wurtzite CoO(0001) with 5.7 bridging OH per nm² (a model of cobalt's native oxide), reaction [C6H6N]* + Ru(EtCp)2 → EtCp* + [C6H6N]Ru(EtCp) (Ru(EtCp)2 = bis(ethylcyclopentadienyl)ruthenium) at a full inhibitor layer of aniline (bound by aniline + OH* → C6H6N* + H2O; 3.6 per nm²), less one molecule per cell,, 1.40 nm² cell, gas at 10 Pa by transition-state theory on rev-vdW-DF2//r²SCAN+rVV10 (remark: not checked against measurements; from a constrained structure, not a true saddle; this method nearly closes the oxide's gap; with estimated vibrations) => log10 of the rate constant of the reaction from the adsorbed state in s⁻¹ (250 °C) -17.5
hydrogen substituting for oxygen (H_O) in a-InGaZnO4 at a low density of 5.53 g/cm³ by HSE06 (relaxed in HSE06) (remark: a learned potential made the glass; not checked against measurements) => standard deviation over sites of the reaction energy per H of filling the vacancy from H2 gas (charge 0 when empty and +1 when filled, Fermi level at the conduction band minimum) 0.40 eV, standard deviation over sites of the reaction energy per H of filling the vacancy from H2 gas (charge +2 when empty and +1 when filled, Fermi level at the conduction band minimum) 0.43 eV